DFT results

According to DFT-PBEsol, zinc-blende cadmium(II) telluride (+2% biaxial strain in the (111) plane) has an elastic strain energy of 5.840 meV/atom and an avg. in-plane stress (+ = tension) of 1.426 GPa.
At the PET-OMAD-S (machine-learned potential) level, rhombohedral As<sub>2</sub>Ga<sub>5</sub>P<sub>2</sub>Sb (space group R3m) (+3% biaxial strain in the (0001) plane) shows an elastic strain energy of 16.70 meV/atom and an avg. in-plane stress (+ = tension) of 3.724 GPa.